Within r2SCAN shifted to the HSE06 gap, PbIn2O5 (space group Cmcm) is found to have a n<sub>∞</sub> of 2.09, an ε<sub>inf</sub> of 4.37, a real refractive index (589 nm) of 2.26, a Δn (long-wavelength limit) of 0.160, a birefringence at 589 nm of 0.190 and an energy at which direct absorption first reaches 1 per micrometre of 2.32 eV.